Calculated properties

α-cristobalite SiO2(101) with 4.9 single silanols per nm², C atom (in C13H17HfO4; bonded to 3 C and Hf) of the adsorbed product of the step O-Hf(MeCp)2(OMe)* + O3 → O-Hf(MeCp)(OMe)(MeCpO3)* (earlier: Hf(MeCp)2Me(OMe) binds at O-H and loses Me as CH4), coverage 0.61 per nm²
functional: PBEsol ΔSCF on r2SCAN+rVV10 geometries
remark: its lab check passed, but had no case like this; the product may have lower forms
C 1s BE (vs. E_vac of the adsorbate-free surface, one-point calibration to experiment): 290.62 eV

a-InGaZnO4 (6.9 OH/nm²), O atom (in MoO2; bonded to Mo; accepting an H bond from O; one of 2 alike) of the adsorbed product of the step O-H* + O-MoO2Cl* → (O)2MoO2* + HCl (earlier: MoO2Cl2 binds at O-H and loses Cl as HCl), coverage 0.86 per nm²
functional: PBEsol ΔSCF on r2SCAN+rVV10 geometries
remark: its lab check passed, but had no case like this; one small patch, and a learned potential made the glass; the surface is metastable, as it has a lower form; the product may have lower forms
O 1s BE (vs. E_vac of the adsorbate-free surface, one-point calibration to experiment): 535.34 eV
O 1s BE shift from the substrate signal: 0.70 eV